crystal	space group	method	result
GaZnCu2	No. 59	DFT (r2SCAN)	resistivity times mean free path along worst axis 10.8 ×10⁻¹⁶ Ω m²
Co7Sc3B2	No. 166	DFT (r2SCAN)	resistivity times mean free path along worst axis 35.0 ×10⁻¹⁶ Ω m²
Al5Ag5Ba2	No. 47	DFT (r2SCAN)	resistivity times mean free path along worst axis 24.9 ×10⁻¹⁶ Ω m²
Zr4SbAs2P	P-6m2	DFT (r2SCAN)	resistivity times mean free path along worst axis 63.7 ×10⁻¹⁶ Ω m²
Ag2RhY8	No. 12	DFT (r2SCAN)	resistivity times mean free path along worst axis 44.4 ×10⁻¹⁶ Ω m²; spin polarisation of current 24 %
Au2Pd3B	No. 71	DFT (r2SCAN)	resistivity times mean free path along worst axis 14.3 ×10⁻¹⁶ Ω m²
AuNi2Sc6	No. 71	DFT (r2SCAN)	resistivity times mean free path along worst axis 32.4 ×10⁻¹⁶ Ω m²
RhMgCa	No. 74	DFT (r2SCAN)	resistivity times mean free path along worst axis 20.2 ×10⁻¹⁶ Ω m²
AlMg4La15	No. 123	DFT (r2SCAN)	resistivity times mean free path along worst axis 29.1 ×10⁻¹⁶ Ω m²
CaZn2Al3	P6/mmm	DFT (r2SCAN)	resistivity times mean free path along worst axis 10.5 ×10⁻¹⁶ Ω m²
IrNbTi3	No. 2	DFT (r2SCAN)	resistivity times mean free path along worst axis 17.2 ×10⁻¹⁶ Ω m²
Sr4Pd2Au	Cm	DFT (r2SCAN)	resistivity times mean free path along worst axis 59.7 ×10⁻¹⁶ Ω m²
PdSc	No. 63	DFT (r2SCAN)	resistivity times mean free path along worst axis 22.7 ×10⁻¹⁶ Ω m²
Mo2Mn6P3	Pmmn	DFT (r2SCAN)	resistivity times mean free path along worst axis 46.6 ×10⁻¹⁶ Ω m²
La2C2O	C2/c	DFT (r2SCAN)	resistivity times mean free path along worst axis 307 ×10⁻¹⁶ Ω m²
PtBiTe	No. 156	r2SCAN+rVV10	resistivity times mean free path along worst axis 20.2 ×10⁻¹⁶ Ω m²
Hf3CoAl3Ge2	P-62m	DFT (r2SCAN)	resistivity times mean free path along worst axis 24.3 ×10⁻¹⁶ Ω m²; spin polarisation of current -16 %
Zn3AgSc6	No. 11	DFT (r2SCAN)	resistivity times mean free path along worst axis 39.7 ×10⁻¹⁶ Ω m²
Y3Ag4Si4	Immm	DFT (r2SCAN)	resistivity times mean free path along worst axis 42.8 ×10⁻¹⁶ Ω m²
Ir2CoW	No. 38	DFT (r2SCAN)	resistivity times mean free path along worst axis 41.3 ×10⁻¹⁶ Ω m²
La6As2PSe3	No. 12	r2SCAN+rVV10	resistivity times mean free path along worst axis 24.0 ×10⁻¹⁶ Ω m²
BaSi (barium monosilicide)	No. 63	DFT (r2SCAN)	resistivity times mean free path along worst axis 148 ×10⁻¹⁶ Ω m²
FeOTe	No. 65	DFT (r2SCAN)	resistivity times mean free path along worst axis 216 ×10⁻¹⁶ Ω m²
Au2MgSrSi2	No. 164	DFT (r2SCAN)	resistivity times mean free path along worst axis 19.6 ×10⁻¹⁶ Ω m²